Q: What does PBEsol ΔSCF on r2SCAN+rVV10 geometries give for a surface O atom (bonded to H and Hf, and to Zn of the adsorbate; donating an H bond to O; 0.1 Å below the adsorbate-free surface's top heavy atom) beside the adsorbed product of the step O-H* + ZnEt2 → O-ZnEt* + C2H6 on amorphous HfO₂ with 6.7 OH groups/nm² (adsorbed at an areal density of 0.84/nm²) (remark: its lab check passed, but had no case like this; one small patch, and a learned potential made the glass; the product may have lower forms)?
A: The O 1s core ionization energy (relative to the vacuum level of the surface with no adsorbate, calibrated using one experimental peak) is 535.73 eV and the O 1s binding energy shift relative to the substrate peak is 1.22 eV.